{"compound": "rhombohedral LiTaO3", "space_group": "R3c", "system": "LiNbO3 structure, sheared on the (01-12) plane in the [01-1-1] direction, all other stresses zero", "method": "r2SCAN", "ΔV/V0 at shear strain γ = 1.4% [%]": 0.2, "ΔV/V0 at shear strain γ = 3.5% [%]": 0.3, "ΔV/V0 at shear strain γ = 7% [%]": 0.7, "ΔV/V0 at shear strain γ = 10.5% [%]": 1.2, "ΔV/V0 at shear strain γ = 12.2% [%]": 1.4, "ΔV/V0 at shear strain γ = 14% [%]": 1.6}
{"compound": "AlN", "space_group": "P63mc", "system": "ordered alloy with Y on 1 of 2 Al sites, wurtzite structure, neutral AlYN2 cell of symmetry P3m1, Y fills whole (0001) planes, in shear on (10-10) along [-12-10], other stresses relaxed", "method": "r2SCAN", "ΔV/V0 at shear strain γ = 1.4% [%]": 0.0, "ΔV/V0 at shear strain γ = 3.5% [%]": 0.0, "ΔV/V0 at shear strain γ = 7% [%]": 0.0, "ΔV/V0 at shear strain γ = 10.5% [%]": -0.1, "ΔV/V0 at shear strain γ = 12.2% [%]": -0.1, "ΔV/V0 at shear strain γ = 14% [%]": -0.2}